HSE06+D3 gives C₇Cl₅N [Pc] (remark: doubtful) a directional harmonic mean hole mass ⟨1/mh*⟩⁻¹ of 3.124 m_0.
r2SCAN+rVV10 predicts that W₂Mo₂Se₃Te₅ [Cm] (at 8 GPa) has a directional harmonic mean hole mass ⟨1/mh*⟩⁻¹ of 1.016 m_0.
N12 predicts that Ga₂Al₄P₃As₃ [Cm] has a directional harmonic mean hole mass ⟨1/mh*⟩⁻¹ of 0.247 m_0.
EV93 gives Cu₂NbVO₆ [R3] (-1.5% uniaxial strain along [0001]) (remark: doubtful) a directional harmonic mean hole mass ⟨1/mh*⟩⁻¹ of 3.328 m_0.
optB88-vdW predicts that C6H18BGaO [P21/c] (remark: doubtful: the cell isn't fully relaxed) has a directional harmonic mean hole mass ⟨1/mh*⟩⁻¹ of 4.217 m_0.
rVV10 predicts that 1T-PtS2 [P-3m1] (+4.5% shear strain between [11-20] and [0001]) (remark: doubtful: the gap is so narrow that the bands may be inverted) has a directional harmonic mean hole mass ⟨1/mh*⟩⁻¹ of 0.710 m_0.
DFT (LDA) predicts that CCl₃F₃Ge [C2/m] (on the lattice of CCl3F3Si) has a directional harmonic mean hole mass ⟨1/mh*⟩⁻¹ of 2.800 m_0.
DFT-PBEsol predicts that Ca₄Zr₃O₁₀ [I4/mmm] has a directional harmonic mean hole mass ⟨1/mh*⟩⁻¹ of 1.382 m_0 and a median photon energy of the optical transitions of 7.337 eV.
DFT-r2SCAN predicts that Mg₂Cd₃S₄Se [Imm2] (on the lattice of Mg2Zn3S4Se) has a directional harmonic mean hole mass ⟨1/mh*⟩⁻¹ of 0.510 m_0.
DFT-HSE06 predicts that SrTa₂O₆ (strontium metatantalate) [P3̄1m] (+2.4% biaxial strain in the (10-10) plane, other dimensions held) (remark: doubtful) has a directional harmonic mean hole mass ⟨1/mh*⟩⁻¹ of 4.570 m_0.
mTASK gives C₆H₁₄N₈NiO₂ [P2₁/c] (remark: doubtful) a directional harmonic mean hole mass ⟨1/mh*⟩⁻¹ of 8.691 m_0.
rev-vdW-DF2 predicts that MnGeO₂ [Cmc2₁] (-1% biaxial strain in the (010) plane) (remark: doubtful) has a directional harmonic mean hole mass ⟨1/mh*⟩⁻¹ of 1.669 m_0.
DFT-PBEsol gives K₃Tl₃H₄F₂ [C2] (on the lattice of Cs3K3H4F2) (remark: doubtful) a directional harmonic mean hole mass ⟨1/mh*⟩⁻¹ of 0.580 m_0.
DFT-PBEsol predicts that β-Zn2V2O7 [C2/m] (+1.8% shear strain between [010] and [100]) (remark: doubtful: it relaxed to a cell whose proportions differ from the given one's by over 8%) has a directional harmonic mean hole mass ⟨1/mh*⟩⁻¹ of 2.441 m_0, a strain energy of 0.277 meV per atom and a τ of 0.394 GPa.
EV93 predicts that YNaSn2S4 [P2/m] has a directional harmonic mean hole mass ⟨1/mh*⟩⁻¹ of 0.436 m_0.
DFT-PBEsol gives CsNaPdSe₂ [Imm2] a directional harmonic mean hole mass ⟨1/mh*⟩⁻¹ of 0.744 m_0.